Computed values

Calculations on ScGaO3 (R3c) with DFT (r2SCAN) yield a formation energy of -2.92 eV per atom.